compound  system  functional  remark  C_Q(¹⁷O) [MHz]  asymmetry parameter of the nuclear quadrupole interaction
InGaZnO4 in the amorphous state  O atom (bonded to 2 In, 1 Ga and 1 Zn; 3.45 Å from the defect) at an O vacancy (charge +2; the missing O was bonded to 2 In and 1 Zn; nearest metals In at 2.0 Å, In at 2.1 Å, Zn at 2.8 Å, Zn at 3.5 Å and Ga at 3.6 Å)  DFT (r2SCAN)  such values missed their lab check; a learned potential made the glass; includes a lasting rearrangement of the glass  3.01  0.48